{"compound": "orthorhombic Al4 As3 In1 P2", "space_group": "Imm2, no. 44", "method": "DFT (r2SCAN)", "density [g/cc]": 3.700, "avg. NN distance rNN [Å]": 2.439, "lattice parameter a [Å]": 4.012, "unit-cell parameter b [Å]": 4.012, "lattice parameter c [Å]": 28.40, "P-site bond length averaged over the 4 nearest neighbours [Å]": 2.401}
{"compound": "tetragonal Mg1 Sc1 Ta1", "space_group": "I4mm, no. 107", "method": "DFT (r2SCAN)", "density [g/cc]": 6.631, "avg. NN distance rNN [Å]": 2.928, "lattice parameter a [Å]": 2.928, "lattice parameter c [Å]": 14.62, "Ta-site bond length averaged over the 12 nearest neighbours [Å]": 3.038}
{"compound": "tetragonal Au1 Cu1 Lu10", "space_group": "I4/mmm, no. 139", "method": "DFT (r2SCAN)", "density [g/cc]": 10.48, "avg. NN distance rNN [Å]": 3.191, "lattice parameter a [Å]": 4.826, "lattice parameter c [Å]": 27.36, "mean distance between the Lu site and its first-shell neighbors [Å]": 3.410}
{"compound": "monoclinic S3 Se2 Sn6 Te1", "space_group": "C2, no. 5", "method": "DFT (r2SCAN)", "remark": "doubtful: the cells may differ in a second way, such as a distortion that only some of them made, so their differences needn't come from the stated change", "density [g/cc]": 5.508, "avg. NN distance rNN [Å]": 2.767}
{"compound": "tetragonal Pd1 V8", "space_group": "I4/mmm, no. 139", "method": "DFT (r2SCAN)", "density [g/cc]": 7.089, "avg. NN distance rNN [Å]": 2.547, "lattice parameter a [Å]": 8.890, "lattice parameter c [Å]": 3.046, "mean distance between the V site and its first-shell neighbors [Å]": 2.691}
{"compound": "YSi2", "space_group": "C2/m", "method": "DFT (r2SCAN)", "density [g/cc]": 3.647, "avg. NN distance rNN [Å]": 2.455, "lattice parameter a [Å]": 5.779, "unit-cell parameter b [Å]": 5.697, "lattice parameter c [Å]": 8.034, "conventional unit-cell parameter β [degrees]": 92.51, "observed": "YSi2 (phase not stated): density 4.39 g/cm³"}
{"compound": "tetragonal Hf1 Ta1 W3", "space_group": "I4mm, no. 107", "method": "DFT (r2SCAN)", "density [g/cc]": 17.61, "avg. NN distance rNN [Å]": 2.762, "lattice parameter a [Å]": 3.232, "lattice parameter c [Å]": 16.45, "Hf-site bond length averaged over the 8 nearest neighbours [Å]": 2.889}
{"compound": "trigonal Ba1 Mg1 Na2 O8 V2", "space_group": "P-3, no. 147", "method": "hybrid DFT (HSE06)", "density [g/cc]": 3.880, "avg. NN distance rNN [Å]": 1.892, "lattice parameter a [Å]": 5.524, "lattice parameter c [Å]": 7.085, "Na-site bond length averaged over the 4 nearest neighbours [Å]": 2.402}
{"compound": "monoclinic Ba1 Ca3 Cd1 Te5", "space_group": "Cm, no. 8", "method": "DFT-PBEsol", "density [g/cc]": 5.159, "avg. NN distance rNN [Å]": 3.105, "lattice parameter a [Å]": 14.86, "unit-cell parameter b [Å]": 4.486, "lattice parameter c [Å]": 11.11, "conventional unit-cell parameter β [degrees]": 118.9}
{"compound": "tetragonal Ir2 Ta1 V5", "space_group": "P-4m2, no. 115", "method": "DFT (r2SCAN)", "density [g/cc]": 12.08, "avg. NN distance rNN [Å]": 2.477, "lattice parameter a [Å]": 4.811, "lattice parameter c [Å]": 4.872, "V-site bond length averaged over the 14 nearest neighbours [Å]": 2.806}
{"compound": "trigonal Al1 Cs2 H6 Li1", "space_group": "P-3m1, no. 164", "method": "DFT (r2SCAN)", "density [g/cc]": 3.126, "avg. NN distance rNN [Å]": 2.055, "lattice parameter a [Å]": 6.174, "lattice parameter c [Å]": 4.921, "mean separation ⟨d⟩ between cesium and its 18 closest neighbors [Å]": 3.388}
{"compound": "tetragonal Au1 Sb1 Sn1", "space_group": "P4/nmm, no. 129", "method": "DFT (r2SCAN)", "density [g/cc]": 9.696, "avg. NN distance rNN [Å]": 2.833, "lattice parameter a [Å]": 4.202, "lattice parameter c [Å]": 8.483, "Sb-site bond length averaged over the 8 nearest neighbours [Å]": 3.170}
{"compound": "orthorhombic Ge1 Pt1 Si1", "space_group": "Pmn21, no. 31", "method": "DFT (r2SCAN)", "density [g/cc]": 9.731, "avg. NN distance rNN [Å]": 2.426, "lattice parameter a [Å]": 2.888, "unit-cell parameter b [Å]": 5.699, "lattice parameter c [Å]": 6.134, "mean separation ⟨d⟩ between germanium and its 4 closest neighbors [Å]": 2.539}
{"compound": "In7P2As5", "space_group": "R3m", "method": "DFT (r2SCAN)", "density [g/cc]": 5.312, "avg. NN distance rNN [Å]": 2.606, "lattice parameter a [Å]": 4.279, "lattice parameter c [Å]": 73.33, "In-site bond length averaged over the 4 nearest neighbours [Å]": 2.620}
{"compound": "orthorhombic O8 Sn2 Ti1 V1", "space_group": "Immm, no. 71", "method": "hybrid DFT (HSE06)", "density [g/cc]": 5.847, "avg. NN distance rNN [Å]": 1.952, "lattice parameter a [Å]": 6.150, "unit-cell parameter b [Å]": 6.527, "lattice parameter c [Å]": 6.569, "mean separation ⟨d⟩ between vanadium and its 6 closest neighbors [Å]": 1.944}
{"compound": "cubic Hf1 Mo1 V4", "space_group": "F-43m, no. 216", "method": "DFT (r2SCAN)", "density [g/cc]": 8.788, "avg. NN distance rNN [Å]": 2.658, "lattice parameter a [Å]": 7.123, "Mo-site bond length averaged over the 16 nearest neighbours [Å]": 2.987}